We ran r²SCAN on an O atom (bonded to 2 In and 1 Ga at 1.83 to 2.16 Å) in InGaZnO₄ (amorphous, quench rate = 270 K/ps) (pristine structure from quench run 2) (remark: such values missed their lab check; a learned potential made the glass) and found that its C_Q(¹⁷O) is 3.93 MHz and its asymmetry parameter η of the electric field gradient tensor is 0.31.
We ran r²SCAN on an O atom (bonded to 3 In at 2.03 to 2.09 Å) in amorphous In-Ga-Zn oxide (In:Ga:Zn = 5:1:6) (defect-free, quenched sample 4) (remark: such values missed their lab check; a learned potential made the glass) and found that its C_Q(¹⁷O) is 3.48 MHz and its asymmetry parameter η of the electric field gradient tensor is 0.67.